compound, space group, case, functional, remark, result, experiment
rock-salt PbSe, "Fm-3m, No. 225", -, revTPSS, -, calculated largest energy gap near the Fermi level 0.419 eV; calculated electronic gap between occupied and empty levels 0.419 eV, "band gap 0.28 eV (300 K, direct)"
TiCu2Al, P4mm, "(110) surface, 8.3 Å film", PBEsol, -, mean density of states in a window of roughly ±0.2 eV centred on EF 0.882 states/eV per atom, -
orthorhombic ordered CsPbCl1.5Br1.5, "Amm2, No. 38", -, SCAN, -, hole eff. mass (directional harmonic avg.) 0.284 m_e, -
monoclinic ordered BiSbSe1.5Te1.5, "Pm, No. 6", -, PBEsol+D3, -, volume per atom 29.7 Å³/atom, -
CrFe2, -, "(10-10) film, about 10 Å thick ({211} on the underlying cubic axes), with Mn for the outermost Fe", PBE, doubtful, mean density of states in a window of roughly ±0.2 eV centred on EF 0.950 states/eV per atom; near-EF spin polarization 18.60 %; maximum local spin moment 2.970 μB, -
monoclinic Bi4LaLi6Y, "P2/m, No. 10", "Ge-on-Bi substitution (GeBi) (next to 2 La, 7 Li and 1 Y), on 1 of 8 sublattice sites", PBE, -, substitution energy E_sub 0.70 eV, -
InSe, R3m, "sheet, 1 layer", optB88-vdW, -, VBM depth below vacuum 6.24 eV, -
MgSb2O6, P42/mnm, "neutral Sb vacancy, 36-atom cell, from the pure elements", PET-OMat-S (machine-learned potential), -, formation enthalpy 12.73 eV, -
Heusler AlRu2Ti, "Fm-3m, No. 225", "neutral Al on the Ru site (AlRu), 32-atom simulation cell", LDA, doubtful, mean density of states in a window of roughly ±0.4 eV centred on EF 0.544 states/eV per atom, -
beta-N4Si3, -, "(0001) surface plane, 5.9 Å thin film", PBE+D3(BJ), doubtful: it includes the strain energy of another functional's geometry, surface formation energy 2.91 J/m^2, "N4Si3 (phase not stated): mean surface energy 1.8 J/m² (powder, clean, not oxidised)"
Si5C3, P-43m, -, revPBE, -, bulk modulus B 154 GPa, -
hexagonal SeTeW, "P-6m2, No. 187", "Nb-on-W substitution (NbW) (next to 6 Te), -0.5% biaxial strain in the (0001) plane, 1/8 doping", rVV10, doubtful: it includes the strain energy of another functional's geometry, substitution energy E_sub -1.02 eV, -
MnCoNi2, F-43m, "(110) surface, 5.9 Å film", PBEsol, -, magnetic moment 1.63 μ_B/atom, -
rhombohedral AsBeGeP, "R3m, No. 160", "(11-20) surface plane, 9.4 Å thin film", BLYP, -, VBM depth below vacuum 4.77 eV, -
hcp Au, P63/mmc, "In substituting for Au, 1 in 36", vdW-DF-cx, doubtful: it includes the strain energy of another functional's geometry, substitution energy E_sub -0.32 eV, -
orthorhombic AlAs3Ga2, "Imm2, No. 44", "(010) surface plane, 18.1 Å thin film", PBEsol, -, calculated minimum direct band gap 1.174 eV, -
cubic Co4NbW, "F-43m, No. 216", -, PBE, -, mean density of states in a window of roughly ±0.4 eV centred on EF 1.580 states/eV per atom; near-EF spin polarization -5.93 %; maximum local spin moment 0.239 μB, -
SnSiO4, C2, -, HSE06, -, calculated bandgap 4.19 eV, -
trigonal CdO6Zn5, "P3m1, No. 156", "Ag-on-Zn substitution (AgZn) (site 2 of 5), on 1 of 20 sublattice sites", r²SCAN, -, substitution energy E_sub 4.05 eV, -
ScZnInO4, R3m, -, PBEsol, -, elastic-constant Debye temperature TD 450.9 K, -
trigonal Ge11Pb, "P3m1, No. 156", "neutral vacant Ge site (VGe) (site 3 of 11), 48-atom simulation cell", r²SCAN, doubtful, mean density of states in a window of roughly ±0.4 eV centred on EF 0.188 states/eV per atom, -
Ag4TiS4, I-42m, -, PBE, doubtful, electron effective mass 1.39 m_e, -
omega-Ti, -, "(10-10) surface plane, 18.5 Å thin film", PBEsol, -, E_vac − EF 3.54 eV, "Ti (phase not stated): work function 4.16 eV (thermal work function, thermionic)"
trigonal MgS3Se3Zn5, "P3m1, No. 156", "Al-on-Zn substitution (AlZn) (site 1 of 5), on 1 of 15 sublattice sites", MACE-MPA-0 (machine-learned potential), -, substitution energy E_sub -0.08 eV, -